Calculated properties

[DFT (PBEsol)] Ba-Au-Sn compound Ba3Au2Sn3 (#63), (130) slab: work function = 3.03 eV
[r2SCAN meta-GGA] Al11Se16 (aluminum selenide) (#115), (111) slab: work function = 4.39 eV
[r2SCAN meta-GGA] Ta-Mo compound Ta5Mo (#123), (110) slab: work function = 4.79 eV
[r2SCAN meta-GGA] Ba2Al3Ge (barium aluminum germanide) (#25), (110) slab: work function = 3.02 eV
[r2SCAN meta-GGA] MgPt2 (Fd-3m), (311) surface: work function = 4.59 eV
[r2SCAN meta-GGA] BaAuSi (P-6m2), (11-21) surface: work function = 2.85 eV
[r2SCAN meta-GGA] Ti-V-W compound TiVW2 (#71), (112) slab: work function = 4.66 eV
[r²SCAN+rVV10] YWN2 (yttrium tungsten nitride) (#62), (103) slab: work function = 3.85 eV
[r2SCAN meta-GGA] MgAg2Sn (Fm-3m), (331) surface: work function = 4.48 eV
[r²SCAN+rVV10] SbSn4Te3 (#139), (101) slab: work function = 4.51 eV
[r2SCAN meta-GGA] O8Pb3Si (#154), (0001) slab: work function = 6.90 eV
[r2SCAN meta-GGA] La-Rh compound La2Rh (#62), (112) slab: work function = 2.92 eV
[r2SCAN meta-GGA] Sc2Pt4Al3 (Cmce), (110) surface: work function = 4.30 eV
[r2SCAN meta-GGA] ruthenium tetraboride (RuB4) (#59), (110) slab: work function = 5.36 eV
[r2SCAN meta-GGA] CrAl3 (I4/mmm), (213) surface: work function = 4.26 eV
[r²SCAN+rVV10] RbCd4As3 (R-3m), (0001) surface: work function = 1.27 eV